Task: estimate the rev-vdW-DF2 result for the reaction SiHCl3* → SiHCl2* + Cl* on Si-terminated MnP-type RhSi(011) (axes b < a < c) precovered with 12.6 Si per nm² (1.58 nm² cell) (remark: not checked against measurements; the surface itself rearranges; the search may have missed a lower arrangement of the layer).
Answer: reaction energy (each species adsorbed separately) -0.82 eV

Task: estimate the rev-vdW-DF2//r2SCAN+rVV10 result for the reaction Si2Cl6 → SiCl3* + SiCl3* (dissociative adsorption; SiCl3 = trichlorosilyl) on clean Ge(100)-p(2×2) with buckled dimers (in-plane supercell area 1.28 nm²) (remark: not checked against measurements).
Answer: reaction energy (from the separated reactants to the product) -2.06 eV

Q: What does RPBE//rev-vdW-DF2 give for the reaction Al(iPr-amd)(CH3)2* → Al(iPr-amd)(CH3)* + CH3* on Al/Cu-terminated θ-CuAl2(101) (iPr-amd: N,N'-diisopropylacetamidinate) (remark: this method puts whole depositions too far uphill)?
A: The reaction energy (each species adsorbed separately) is -0.67 eV.

Q: What does optB88-vdW//rev-vdW-DF2 give for AlH(CH3)2(ads) → AlH(CH3)(ads) + CH3(ads) on RuAl(100) (Al termination, Cl precoverage 5.6 nm⁻²) (slab cell with a surface area of 1.07 nm²) (remark: this method puts whole depositions too far uphill; the search may have missed a lower arrangement of the layer)?
A: The reaction energy (each species adsorbed separately) is 0.01 eV.

Q: What does r2SCAN+rVV10//rev-vdW-DF2 give for the reaction Ta(NH3)Cp(CO)3* → TaCp(CO)3* + NH3* on N-terminated ε-TaN(10-11) (remark: this method puts whole depositions too far uphill)?
A: The reaction energy (each species adsorbed separately) is -1.57 eV.

Q: What does r2SCAN+rVV10//rev-vdW-DF2 give for the dissociation of adsorbed CH3CH2I into adsorbed CH2CH2I and H on Ir(111) at an EtCp precoverage of 1.9 nm⁻² (slab cell with a surface area of 1.61 nm²) (remark: not checked against measurements)?
A: The reaction energy (each species adsorbed separately) is -0.07 eV.

Q: What does r2SCAN+rVV10//rev-vdW-DF2 give for SiH(CH3)3(a) → SiH(CH3)2(a) + CH3(a) on the copper (111) surface (remark: not checked against measurements)?
A: The reaction energy (each species adsorbed separately) is 0.23 eV.

Task: estimate the optB88-vdW//rev-vdW-DF2 result for the conversion of cyclo[CH(SiCl2)CHCHCHCH](ads) to Cp(ads) and SiCl2(ads) on HfSi(210) terminated by silicon (cell setting b < c < a) (remark: not checked against measurements).
Answer: reaction energy (each species adsorbed separately) -0.37 eV